DFT results

r²SCAN run on PdSnBi2 in Cmmm finished: ρ_calc = 9.769 g/cc, average nearest-neighbor distance = 2.810 Å, unit cell dimension a = 5.911 Å, b = 8.747 Å, lattice parameter c = 4.229 Å, average distance from the Bi site to its 7 nearest neighbors = 3.130 Å
GGA-PBEsol run on Ta4Mo3 in P6/mmm finished: V/N = 17.1 Å³/atom
HSE run on Rb2AuCuSe2 in C2/m, uniaxially strained by +1% along [100] finished: calculated min. direct gap = 2.380 eV
GGA-PBEsol run on Li2BaTiO4 in I-42m finished: V/N = 13.0 Å³/atom